{"formula": "solute carbon at the asymmetric (8 -9 1 5)/(4 -3 -1 -15) interface between two hcp ruthenium grains misoriented by 86°", "case": "lowest-energy configuration found, 7.72 solute atoms/nm²", "xc": "r2SCAN", "remark": "the solute changed the boundary's structure; a lower structure may exist", "minimum C-Ru distance [angstrom]": 1.94, "mean Bader charge on solute C [e]": -0.80, "avg. Voronoi volume (C solutes) [Å3]": 10.2}